Compound & Space group & Case & Method & Atomic volume [Å³ per atom] \\
\hline
Cr2VNb2N5 & P1, no. 1 & Cm atomic arrangement & DFT-PBEsol & 9.3 \\
ScPS4 & P-1 & -0.75% biaxial strain in the (001) plane & rev-vdW-DF2 & 21.4 \\
Eu2SiN2O2 & P-3m1, no. 164 & - & SevenNet-l3i5 (machine-learned potential) & 17.3 \\
Ga2Al3NSb4 & R3m & - & DFT-r2SCAN & 25.3 \\
NbVPt14 & Imm2, no. 44 & - & DFT-PBEsol & 15.0 \\
Mo4SiC2P & P-6m2, no. 187 & - & PET-OMat-S (machine-learned potential) & 12.7 \\
Ta2Zn3Al3 & Pmmm, no. 47 & - & PET-OMat-S (machine-learned potential) & 15.5 \\
YNiAu4 & F-43m & - & DFT-PBEsol & 18.3 \\